DFT results

r²SCAN predicts that the (11-20) surface of Hf2S (P-3m1) (8.5 Å film) has a surface formation energy of 1.88 J m⁻².

PBEsol+SOC gives the (110) surface of MnRu5Al4 (P4/mmm) (4.2 Å film) a net spin moment of 0.37 Bohr magnetons per atom.

HSE12 gives HfPd₅Si (No. 65) a calculated E_gap of 0.00 eV.

r²SCAN predicts that Va_Sc× (site 4 of 5) in ordered Sc₃Ga₀.₂₅Al₀.₇₅ (No. 123) (calculated in a cell of 32 atoms) has a mean outward displacement of first-shell atoms from the defect site of -0.039 angstrom and a max. displacement of host atoms of 0.296 angstrom.

LDA gives Ag₅Al₄ (110) (No. 139) (film 12.3 angstroms in thickness) (remark: doubtful: it includes the strain energy of another functional's geometry) a surface formation energy of 1.17 J m⁻².

MEAM (force field) gives the (110) surface of Mn5Fe2 (C2/c) (7.9 Å film) a surface formation energy of 1.80 J m⁻².

r²SCAN gives a neutral Al-on-As antisite in InAl4AsSb4 (R3m) (70-atom cell) a mean outward displacement of first-shell atoms from the defect site of 0.043 angstrom and a max. displacement of host atoms of 0.129 angstrom.

r2SCAN+SOC gives Mgᵢ× in Mg₃Y₃PtCuZn (No. 143) (calculated in a cell of 27 atoms) an electronic density of states near the Fermi level (within about 0.4 eV) of 0.622 states/eV per atom.

HSEsol gives Cu substituting for Zn (6-fold site) in SrZn5 (P6/mmm) (1 in 30) an electronic density of states near the Fermi level (within about 0.4 eV) of 0.337 states/eV per atom.

r²SCAN predicts that Y₅Pd₄Ga (No. 123) has an E_f of -0.87 eV/atom.

TM gives NdAl₂Ge₂ (No. 164) a net spin moment of 0.70 Bohr magnetons per atom.

SevenNet-0 (machine-learned potential) predicts that InGa₂AlO₆ (No. 15) has an E_f of -2.08 eV/atom.

r²SCAN predicts that Cd_Tl in RbTlI₂ (No. 160) (1 out of 7) has a substitution energy E_sub of 1.48 eV.

HSEsol predicts that CsKS (No. 129) has a calculated direct gap Eg,dir of 3.147 eV and an orientationally averaged effective hole mass (harmonic average) of 1.766 m0.

HSE06 gives MnPbTeO₆ (No. 149) (remark: not the ground state) an E_f of -1.30 eV/atom.

HSE06 gives Va_Nb× in Ca₄HfNb₃N₈ (No. 166) (calculated in a cell of 32 atoms) an electronic density of states near the Fermi level (within about 0.4 eV) of 0.106 states/eV per atom.

r²SCAN predicts that Sb_Sn (site 2 of 3) in LuMn₆Sn₆ (No. 191) (1 out of 18) has an electronic density of states near the Fermi level (within about 0.4 eV) of 0.660 states/eV per atom, an electron spin polarization in an energy window around EF of -43.58 %, a net spin magnetization integrated over the cell of 61.5 μ_B and a max. atomic spin moment ms of 3.754 μ_B.

PET-OMAD-S (machine-learned potential) predicts that Va_Si× (site 1 of 3) in MoSiC₂ (No. 1) (24-atom supercell, referenced to the pure elements) has a formation energy of 4.99 eV.

r2SCAN+D3(BJ) gives an ultrathin sheet of ordered Zr₀.₇₅Ti₀.₂₅Te₂ (No. 166) (1-layer slab) a mean NN distance of 2.845 angstrom, a thickness d from the bottommost to the topmost atom of 3.586 angstrom and a length of lattice vector a of 7.895 angstrom.

PET-MAD-S 1.6 (machine-learned potential) gives Ga_Zn× (site 2 of 2) in Zn₃GaO₄ (No. 121) (32-atom supercell, referenced to the pure elements) a formation energy of 1.01 eV.

TM predicts that Sn_Al (site 1 of 3) in Sr₂MgIn₃Al₄ (No. 115) (1 out of 16) (remark: doubtful: it includes the strain energy of another functional's geometry) has a substitution energy E_sub of -0.14 eV.

r²SCAN predicts that Co3NiGe8 (C2) has an electronic density of states near the Fermi level (within about 0.4 eV) of 0.323 states/eV per atom.

PBEsol predicts that Fr₂NaInF₆ (No. 225) (remark: without LO-TO splitting) has a maximum zone-center phonon frequency (no LO-TO splitting) of 456 cm^-1.

PBEsol predicts that ordered Sn₀.₁₂₅Ge₀.₇₅Si₀.₁₂₅ (No. 8) has an electronic density of states near the Fermi level (within about 0.4 eV) of 0.080 states/eV per atom.

HSE06 predicts that MgLaYAg (110) (No. 99) (film 5.3 angstroms in thickness) has a work function of 3.53 eV.

PBEsol gives a neutral O vacancy in Zr2O (P-3m1) (27-atom cell) an electronic density of states near the Fermi level (within about 0.4 eV) of 0.515 states/eV per atom.

r2SCAN+rVV10 gives W_Ga in full-Heusler Co₂MnGa (1 out of 8) an electronic density of states near the Fermi level (within about 0.4 eV) of 0.641 states/eV per atom, an electron spin polarization in an energy window around EF of 16.97 %, a net spin magnetization integrated over the cell of 36.63 μ_B and a max. atomic spin moment ms of 3.199 μ_B.

rVV10 gives Au_Zn (site 2 of 3) in BaZn₅ (No. 63) (1 out of 20) an electronic density of states near the Fermi level (within about 0.4 eV) of 0.422 states/eV per atom.

r2SCAN+rVV10 gives pyrite-type FeTe₂ (001) (film 12.4 angstroms in thickness) an E_vac − E_VBM of 4.95 eV.

PBEsol predicts that Al_Ga (site 4 of 6) in ordered GaP₀.₅Sb₀.₅ (No. 1) (1 out of 12) has a calculated energy gap between occupied and unoccupied states of 0.099 eV.

r²SCAN predicts that a (111)-oriented film of Rb₂ZrBr₆ (thickness ≈ 12 Å, indices referred to the ordered cell, Tl substituted for the outermost Rb) has an E_vac − E_VBM of 7.08 eV.

vdW-DF2 predicts that V₅MoFe₄ (110) (No. 123) (film 6.2 angstroms in thickness) (remark: doubtful: it includes the strain energy of another functional's geometry) has a surface formation energy of 2.10 J m⁻².